| formula | case | theory | remark | lowest-energy charge state with the Fermi level at the GaN valence band edge [e] | stable defect charge state at E_F = E_C of GaN [e] |
|---|---|---|---|---|---|
| Ga dangling bond (backed by three N) with Si in place of the Ga near the interface of Al2SiO5 on GaN(0001) | 0.8 Å into the GaN from interface 1, the Ga face, (0001), of GaN against Al2SiO5 | r2SCAN | one site in one model; shallow levels aren't counted | 2 | 0.00 |
| N vacancy with added H near the interface of pseudomorphic Al0.25Ga0.75N on GaN(0001) | 1.6 Å into the GaN from interface 1, the Ga face, (0001), of GaN against Al0.25Ga0.75N | r2SCAN | one site in one model; shallow levels aren't counted; the passivant doesn't stay bonded at the defect | 2 | 0.00 |
| missing O atom near the interface of an Al2O3 film on GaN(0001) | 2.9 Å into the amorphous Al2O3 from interface 2, the N face, (000-1), of GaN against Al2O3, at a site bonded to 3 Al | TASK | one site in one model; shallow levels aren't counted; includes a wider rearrangement of the stack; a lower structure may be missing | 2 | 0.00 |
| Ga dangling bond (backed by three N) with added H near the interface of SiO2 on GaN(1-100) | 0.6 Å into the GaN from interface 1 | HSE06 | one site in one model; shallow levels aren't counted; a lower structure may be missing; the passivant doesn't stay bonded at the defect; the defect moves or rebonds away from this site | 2 | 0.00 |
| an N vacancy near the interface of pseudomorphic Al0.5Ga0.5N on GaN(0001) | 1.0 Å into the Al0.5Ga0.5N from interface 1, the Ga face, (0001), of GaN against Al0.5Ga0.5N, at a site bonded to 1 Al + 3 Ga | HSE06 | one site in one model; shallow levels aren't counted | 3 | 0.00 |
| N vacancy near the Si3N4/polar-GaN interfaces | 4.0 Å into the amorphous Si3N4 from interface 2, the N face, (000-1), of GaN against Si3N4, at a site bonded to 3 Si | TASK | one site in one model; shallow levels aren't counted; the defect moves or rebonds away from this site | 3 | -1 |